DFT results

rev-vdW-DF2 run on Al(CH3)3(ads) → Al(CH3)2(ads) + CH3(ads) on Br-covered Mo(110), initial Br coverage 5.3 atoms nm⁻², 1.12 nm² cell (remark: this method missed its lab check on clean surfaces' barriers; the layer rearranges into a higher form than its reference, and a lower one may exist; an adsorbed state may be short-lived) finished: activation barrier from the adsorbed reactant = 0.16 eV
HSE06 run on antiperovskite La3InN, r2SCAN structure (remark: without dispersion, so weakly bound layers or chains may lie too far apart) finished: mean Fermi velocity = 5.67 ×10⁵ m/s